formula  symmetry  system  functional  conduction band minimum below the vacuum level [eV]
YWN3  P21/m  (001) surface, ending in N over W, from the bulk band edges  HSE06  4.2
BaGdAuSe3  Cmcm  (011) surface, ending in Au over Se, from the bulk band edges  r2SCAN+rVV10  3.8